Simulation summary

MoB3 (space group R-3m)
functional: optB88-vdW
near-Fermi-level density of states (DOS, window half-width ≈ 0.2 eV): 0.120 states/eV per atom

AgHg₂GaSe₄ (space group I4̄2m), at the lattice parameters of AgCd₂GaSe₄
functional: revM11
computed lowest direct bandgap: 4.613 eV